perovskite SrZrO3 with 1 Mg substituting for Zr and 1 O vacancy per 8 formula units, minimum-energy configuration among those examined, symmetry P1, at zero applied stress; r2SCAN+rVV10 (remark: not checked against measurements); avg. bond distance for Sr: 2.670 Å; d_min of Sr bonds: 2.488 Å; Sr effective coordination number: 7.5; largest deviation of Sr from its ideal lattice site: 0.22 Å; avg. bond distance for Zr: 2.085 Å; d_min of Zr bonds: 1.899 Å
Sr4Hf3O10 member of the Ruddlesden-Popper homologous series, (001) layer biaxially strained by 0%, P21/c space group; r2SCAN+rVV10 (remark: not checked against measurements; the Ruddlesden-Popper cell can't hold tilts that may lower it); avg. bond distance for Sr: 2.654 Å; d_min of Sr bonds: 2.428 Å; Sr effective coordination number: 7.4; largest deviation of Sr from its ideal lattice site: 0.16 Å; avg. bond distance for Hf: 2.076 Å; d_min of Hf bonds: 2.063 Å
Sr-substituted polar orthorhombic HfO2 with Sr on 6.25% of cation sites and 3.12% of the O sites vacant to compensate it, (001) layer biaxially strained by 0%, one Hf30Sr2O62 quasirandom cell, no configurational averaging; r2SCAN+rVV10; mean bond length of strontium atoms: 2.446 Å
8-formula-unit SrZrO3 perovskite supercell with 1 Zn substituted for Zr and 2 La for Sr, minimum-energy configuration among those examined, symmetry P1, at zero applied stress; r2SCAN+rVV10 (remark: not checked against measurements); avg. bond distance for Sr: 2.652 Å; d_min of Sr bonds: 2.457 Å; Sr effective coordination number: 7.4; largest deviation of Sr from its ideal lattice site: 0.31 Å; avg. bond distance for La: 2.551 Å; d_min of La bonds: 2.363 Å